Simulation summary

Within transition-state theory on rev-vdW-DF2//r2SCAN+rVV10, pyridine adsorbed on methylated amorphous SiO2 (a model of SiOCH), with 2.8 Si-CH3 and 1.4 OH per nm² (1.45 nm² cell, gas at 10 Pa) (remark: not checked against measurements; one patch of a glass that a learned potential made; the slab may have a lower form) is found to have a log10 of the equilibrium fractional coverage by the intact molecule at 250 °C, ignoring reactions of -5.3.